formula	space group	system	method	γ_surf [J/m²]
PtAg(0 1 0) surface	Pmmn	7.1 Å film	EAM (force field)	1.53